Computed values

We ran r2SCAN and HSE06 on CuU3O10 [P-1] and found that its highest polar longitudinal frequency is 934 cm-1.
We ran r2SCAN and r2SCAN+rVV10 on Mg2Al2Se3S2 [P-3m1] and found that its highest polar longitudinal frequency is 578 cm-1.
When ZnInAsSe [R3m] is calculated with r2SCAN and r2SCAN+rVV10, the highest polar longitudinal frequency is 254 cm-1.
When Na2MgGeO4 [Pc] is calculated with r²SCAN, the highest polar longitudinal frequency is 816 cm-1.
We ran r²SCAN on zinc monoselenide and found that its highest polar longitudinal frequency is 248 cm-1. When it is measured, the zone-centre LO phonon is 250 cm⁻¹ (300 K, Raman).
When MnTiS3 [R-3] is calculated with r2SCAN and HSE06, the highest polar longitudinal frequency is 403 cm-1.
We ran r2SCAN and HSE06 on SrAg2F6 [P21/m] and found that its highest polar longitudinal frequency is 481 cm-1.
We ran r2SCAN and r2SCAN+rVV10 on AgCd2AlSe4 [I-42m] and found that its highest polar longitudinal frequency is 372 cm-1.
When Hg(NH2)Cl [Pmma] is calculated with r2SCAN and r2SCAN+rVV10, the highest polar longitudinal frequency is 3377 cm-1.
When Ba2CdAs2 [Cmc21] is calculated with r2SCAN and r2SCAN+rVV10, the highest polar longitudinal frequency is 191 cm-1.
When gamma-zinc(II) chloride is calculated with r2SCAN and r2SCAN+rVV10, the highest polar longitudinal frequency is 318 cm-1.
When double perovskite Nd2NiMnO6 is calculated with r2SCAN+U and HSE06, the highest polar longitudinal frequency is 682 cm-1.
We ran r²SCAN on SrAsF5 [Pbcm] and found that its highest polar longitudinal frequency is 614 cm-1.
We ran r²SCAN on antipolar orthorhombic zirconium oxide and found that its highest polar longitudinal frequency is 798 cm-1. In experiments on ZrO2 (fluorite, Fm-3m), the zone-centre LO phonon is 680 cm⁻¹.
When Cu2CdO4 [I41/a] is calculated with r²SCAN, the highest polar longitudinal frequency is 694 cm-1.
We ran r2SCAN and r2SCAN+rVV10 on C4H8ClLiO2 [P212121] and found that its highest polar longitudinal frequency is 3117 cm-1.